## HgF2·H2O (P2_1/c)
r²SCAN+rVV10 results
K_0: 39 GPa

## Zn4SeS3 (P3m1), P on S's site
the study of a defect (r²SCAN+rVV10, against HSE06's band edges, with one trapped carrier's self-interaction removed) results
defect formation energy at mid-gap under the most favorable growth conditions: 0.26 eV

## LiPtRhO4 (P4_122), nitrogen atom occupying an oxygen lattice site
the study of a defect (r²SCAN, against HSE06's band edges) results
defect formation energy at mid-gap under the most favorable growth conditions: 2.81 eV

## K2SnCl3F (Cc)
DFT-r2SCAN results
elastic shear modulus: 8 GPa
Young's modulus E: 20 GPa